{"formula": "AsCsZn", "sg": "P-6m2, No. 187", "xc": "vdW-DF3-opt2", "remark": "without LO-TO splitting", "highest phonon wavenumber at q = 0 (without LO–TO splitting) [cm⁻¹]": 227}
{"formula": "C4Mo2TiW", "sg": "Pmm2, No. 25", "xc": "SevenNet-0 (machine-learned potential)", "remark": "without LO-TO splitting", "highest phonon wavenumber at q = 0 (without LO–TO splitting) [cm⁻¹]": 656}
{"formula": "Mo3N5Zr2", "sg": "P-6m2, No. 187", "xc": "PBEsol", "remark": "without LO-TO splitting", "highest phonon wavenumber at q = 0 (without LO–TO splitting) [cm⁻¹]": 593}
{"formula": "Al2InSb3", "sg": "Imm2, No. 44", "xc": "r²SCAN", "remark": "without LO-TO splitting", "highest phonon wavenumber at q = 0 (without LO–TO splitting) [cm⁻¹]": 309}
{"formula": "MgMo2O4", "sg": "Fd-3m, No. 227", "case": "at 6 gigapascals", "xc": "PBEsol", "remark": "without LO-TO splitting", "highest phonon wavenumber at q = 0 (without LO–TO splitting) [cm⁻¹]": 780}
{"formula": "Ge4LuNb", "sg": "Amm2, No. 38", "case": "same cell size and shape as LuHfGe4", "xc": "PBEsol", "remark": "doubtful: it relaxed to a cell whose proportions differ from the given one's by over 8%; without LO-TO splitting", "highest phonon wavenumber at q = 0 (without LO–TO splitting) [cm⁻¹]": 227}
{"formula": "stannite Ag2SnTe4Zn", "xc": "PET-OMat-S (machine-learned potential)", "remark": "without LO-TO splitting", "highest phonon wavenumber at q = 0 (without LO–TO splitting) [cm⁻¹]": 173}
{"formula": "AsNbPTa", "sg": "Pmm2, No. 25", "case": "(001) biaxial strain, ε = -3%", "xc": "PBEsol", "remark": "without LO-TO splitting", "highest phonon wavenumber at q = 0 (without LO–TO splitting) [cm⁻¹]": 400}
{"formula": "H2HfSe", "sg": "R3m, No. 160", "case": "under biaxial strain of -2.25% in the (0001) plane, other dimensions fixed", "xc": "HSE06", "remark": "without LO-TO splitting", "highest phonon wavenumber at q = 0 (without LO–TO splitting) [cm⁻¹]": 1521}
{"formula": "M'-LuTaO4", "sg": "P2/c", "case": "+2.4% biaxial strain in the (100) plane", "xc": "PBEsol", "remark": "without LO-TO splitting", "highest phonon wavenumber at q = 0 (without LO–TO splitting) [cm⁻¹]": 803}
{"formula": "O3W", "sg": "P-42_1m, No. 113", "xc": "HSE06", "remark": "without LO-TO splitting", "highest phonon wavenumber at q = 0 (without LO–TO splitting) [cm⁻¹]": 1082}
{"formula": "Lu2MgO6Sn", "sg": "R-3, No. 148", "xc": "SevenNet-0 (machine-learned potential)", "remark": "without LO-TO splitting", "highest phonon wavenumber at q = 0 (without LO–TO splitting) [cm⁻¹]": 609}